At the r2SCAN+rVV10 level, the (101) surface of NbSbS3 in Pnma shows a work function of 3.9 eV.